C8Si7Ti in P3m1; hybrid DFT (HSE06); formation enthalpy -0.2 eV per atom
AlIrMgNaO6 in C2; r²SCAN+rVV10; net spin moment 0.0 μB/atom
CuLaSiTa in P4/nmm; DFT (r2SCAN); density 8.43 g cm⁻³; decomposition energy (negative if stable) 79 meV per atom; cohesive energy 5.56 eV per atom; DOS at the Fermi level 0.52 per eV per atom
Cd2Mg12Ni3O21Zn4 in Cm; r²SCAN+U (remark: the magnetic order is undecided); largest local moment 1.68 Bohr magnetons; μ_0M 0.17 T; E(lowest non-FM order) − E(FM) 0.0 meV per magnetic atom
Au2AgGa in P63/mmc; DFT (r2SCAN); density 13.76 g cm⁻³; decomposition energy (negative if stable) 89 meV per atom; cohesive energy 3.20 eV per atom; DOS at the Fermi level 0.19 per eV per atom
GaH7RbSm in P21/c; DFT (r2SCAN); atomic volume 13 Å3/atom
CN2OZn2 in P4/nmm; r²SCAN+rVV10; atomic volume 11 Å3/atom
Cr2Mn in P-3m1, (10-12) surface; r²SCAN+rVV10; work function 4.0 eV
Sn5Te4 in Cm; r²SCAN+rVV10; density 6.31 g cm⁻³; decomposition energy (negative if stable) 11 meV per atom; cohesive energy 3.28 eV per atom; DOS at the Fermi level 0.02 per eV per atom
As3SbTe6 in P21/m; diffusion Monte Carlo on cohesion (with LDA's fixed nodes); cohesive energy E_coh from diffusion quantum Monte Carlo 2.51 eV per atom
Ta7B2 in Pmmn; DFT (r2SCAN); formation enthalpy -0.4 eV per atom
Al3C3Mn4Nb2 in Cmcm, double counting: fixed, bands: r2scan, kelvin: 600; r²SCAN+DMFT at 600 K with a fixed double counting; magnetic-ion contribution to the states at the poorer edge of the DMFT gap (0 if there is no gap or a wide band sets it) 0.00 %
S4Zn2Zr in P3m1; r²SCAN+rVV10; formation enthalpy -1.2 eV per atom
Bi5Ge4Hf in P4/mmm; r²SCAN+rVV10; density 9.18 g cm⁻³; decomposition energy (negative if stable) 399 meV per atom; cohesive energy 3.32 eV per atom; DOS at the Fermi level 0.67 per eV per atom
Mn3O8Si in Pmc21; r²SCAN+U; density 4.63 g cm⁻³; decomposition energy (negative if stable) 62 meV per atom
FeSi2Y in Cmcm; DFT-PBEsol; modulus of elasticity in shear 83 GPa; Young's modulus 206 GPa
AlFe2IrO6 in Pnnm; DFT (r2SCAN); modulus of elasticity in shear 78 GPa; Young's modulus 207 GPa
Al4Ge3Se4Si in Pm; r²SCAN+rVV10; formation enthalpy -0.6 eV per atom
CuIn3Te5 in Cm; r²SCAN+rVV10; net spin moment 0.0 μB/atom
MgNa2S3Yb in Pnma; DFT (r2SCAN); atomic volume 21 Å3/atom
GeN in P-1; DFT (r2SCAN); atomic volume 14 Å3/atom
LiN2OYZr in Imm2; r²SCAN+rVV10; net spin moment 0.0 μB/atom
full-Heusler Fe2SnTi; DFT (r2SCAN); largest local moment 2.19 Bohr magnetons; μ_0M 0.00 T; magnitude of the spin polarization at the Fermi level 0.00 %
Pb2TiO6 in Pbcn; DFT (r2SCAN); atomic volume 12 Å3/atom
Cu3P2Ti in R-3m; r²SCAN+rVV10; net spin moment 0.0 μB/atom
Fe2Nb in Fd-3m, double counting: fixed, bands: pbesol, kelvin: 600; PBEsol+DMFT at 600 K with a fixed double counting, paramagnetic; DMFT bandgap E_g in the PM phase 0.0 eV; DFT+DMFT mass enhancement factor 1.98; γ per formula unit (DMFT) 26.0 mJ/(mol K²); largest long-lived local moment along one axis in paramagnetic DMFT 0.80 Bohr magnetons; maximum DMFT instantaneous local moment √⟨m_z²⟩ 1.99 Bohr magnetons
Cu2Li2O3 in P-1; r²SCAN+U; calculated E_g^dir 1.18 eV
Ta2V6Ru16ZnGe7 in Fm-3m; DFT (r2SCAN); atomic volume 14 Å3/atom
BeF4Li2 in Fd-3m; r²SCAN+rVV10; modulus of elasticity in shear 59 GPa; Young's modulus 145 GPa
Y2CrC2 in Pnma, (100) surface; DFT (r2SCAN); work function 3.3 eV
GaMoN4Zn2 (010) in Pmn21; DFT (r2SCAN); γ_surf 1.0 J m⁻²
FeHfS5Zr in P2/c; r²SCAN+rVV10; largest local moment 3.06 Bohr magnetons; μ_0M 0.00 T; magnitude of the spin polarization at the Fermi level 0.00 %; E(lowest non-FM order) − E(FM) -172 meV per magnetic atom